{"compound": "rhombohedral Al1 Mg2 Pd4 Y1(11-20) surface", "space_group": "#166", "system": "t_film = 4.5 Å", "method": "PET-OMat-S (machine-learned potential)", "specific surface energy [J m⁻²]": 0.99}